First-principles data

At the PBEsol level, Nb3V2Zn (space group Cmmm) shows a K0 of 179 GPa.
At the PBEsol level, Mg4Hg2Se4TeS (space group Cm) shows a K0 of 46 GPa.
At the PBEsol level, CsLiZnO2 (space group P3m1) shows a K0 of 71 GPa.
At the PBEsol level, Y2VAsO8 (space group I-4m2) shows a K0 of 137 GPa.
At the MACE-MPA-0 (machine-learned potential) level, ZrPtPd2 (space group P4/mmm) shows a K0 of 208 GPa.
According to HSE06+D3(BJ), ThOHCl (space group R-3m) has a K0 of 57 GPa.
At the PBEsol level, RuNi3 (space group I4/mmm) shows a K0 of 264 GPa.
At the MACE-MPA-0 (machine-learned potential) level, In2Se5 (space group I4/m) shows a K0 of 13 GPa.
According to PBEsol, ordered YTe0.5S0.5 (space group P6_3/mmc) has a K0 of 84 GPa.
At the PBEsol level, MgCd2S3 (space group P-3m1) shows a K0 of 82 GPa.
At the PBEsol level, HfWCS (space group P-6m2) shows a K0 of 211 GPa.
According to MACE-MPA-0 (machine-learned potential), NaLi4NBr2 (space group R-3m) has a K0 of 36 GPa.
At the PBEsol level, MoAlO4 (space group Cmmm) shows a K0 of 244 GPa.
According to optPBE-vdW, ordered In0.75Ga0.25 (space group Pm-3m) has a K0 of 32 GPa.
According to SevenNet-0 (machine-learned potential), ScGa2AlN4 (space group Pmm2) has a K0 of 167 GPa.
According to PET-OMAD-S (machine-learned potential), ordered Sn0.1Si0.3Ge0.6 (space group Cm) has a K0 of 67 GPa.
At the PBEsol level, HfCoGe2Si2 (space group R3m) shows a K0 of 139 GPa.
At the PET-OMAD-S (machine-learned potential) level, CuIn4AlTe8 (space group P-42m) shows a K0 of 27 GPa.
According to rVV10, LaH2I (space group R-3m) has a K0 of 35 GPa.
According to PBEsol, Hf3CN (space group R3m) has a K0 of 194 GPa.
According to MACE-MPA-0 (machine-learned potential), Cs2WO4 (space group I-42m) has a K0 of 11 GPa.
According to r2SCAN, Ru2FePd5 (space group I4/mmm) (remark: not the ground state; doubtful) has a K0 of 157 GPa.
According to PET-OMat-S (machine-learned potential), Ni6Ga4AlIn (space group I4/mmm) has a K0 of 144 GPa.
At the PET-OMat-S (machine-learned potential) level, K2SrIn (space group P4/mmm) shows a K0 of 8 GPa.